DFT results

Q: What does r2SCAN molecular dynamics give for the recoil ejection of NH from the surface of β-Si3N4(0001) with 6.0 F and 6.0 NH per nm² (kick 50° from the outward normal at a random open azimuth to the group NH as a whole, which has 2 N-Si bonds to the surface and whose N lies 1.32 Å below the highest atom, 1.50 nm² cell at 0 K, one trajectory after a recoil of 11.63 eV)?
A: The kinetic energy of the NH along the normal (at 7.16 fs) is 2.75 eV, the kinetic energy of the NH along the normal (at 19.71 fs) is 0.59 eV, the kinetic energy of the NH along the normal (at 43.71 fs) is 0.34 eV, the kinetic energy of the NH along the normal (at 64.84 fs) is 0.61 eV, the kinetic energy of the NH along the normal (at 80.56 fs) is 1.00 eV and the kinetic energy of the NH along the normal (at 94.06 fs) is 1.23 eV.